Calculated properties

Crystal, Space group, System, Method, Remark, Formation energy [eV/atom]
Sr3Hg2P4, C2/m, -, DFT-LDA, doubtful: it includes the strain energy of another functional's geometry, -0.92
C14H10N4Se4, P-1, -, r2SCAN meta-GGA, doubtful: it includes the strain energy of another functional's geometry, 0.13
Gd4BiSbC4, P4/mmm, -, HSE06 hybrid DFT, -, 0.38
AgNi3Cu2, P-3m1, -, PET-OMat-S (machine-learned potential), -, 0.14
Mg5Zn, Pmma, -, optPBE-vdW, doubtful: it includes the strain energy of another functional's geometry, -0.03
kesterite-type Cu2HgSnSe4, -, -, HSE06 hybrid DFT, -, -0.39
P2Se3, P-3m1, -, r2SCAN+D3(BJ), -, 0.09
Cd5Hg3Se6Te2, R3m, -, r2SCAN meta-GGA, -, -0.51
CrPt2, Immm, -, SevenNet-0 (machine-learned potential), not the ground state; doubtful: it relaxed to a cell whose proportions differ from the given one's by over 8%, -0.26
YZrSbO6, P-31m, -, vdW-DF-cx, doubtful: it includes the strain energy of another functional's geometry, -2.75
Ru4Rh3, I4/mmm, -, PET-OMat-S (machine-learned potential), -, 0.04
CdFeC2O6, R-3, spins ferromagnetic, WC, doubtful: it includes the strain energy of another functional's geometry, -1.30